Computed values

With LAK on r2SCAN geometries, we obtain for an H atom (neighbours Zn at 1.60 Å (which has 3 O), In at 1.96 Å (4 O); nearest O at 2.56 and 2.58 Å) at interstitial H (charge -1; as H on metal; nearest metals Zn at 1.6 Å, In at 2.0 Å, Zn at 2.5 Å, Zn at 2.5 Å and Ga at 3.0 Å) in amorphous InGaZnO4 (remark: such values missed their lab check, which had only other elements; a learned potential made the glass; usually not the lowest form at this charge) a ²H NMR quadrupolar coupling parameter C_Q of 0.055 MHz and an electric field gradient asymmetry parameter of 0.62.